Compound  Symmetry  Theory  Density [g/cm³]  Energy above competing phases [meV/atom]  Cohesive energy [eV/atom]  observed
bismuth tellurobromide  Pnma, orthorhombic  r²SCAN+rVV10  6.87  28  2.70  BiTeBr (P3m1): density 6.65 g/cm³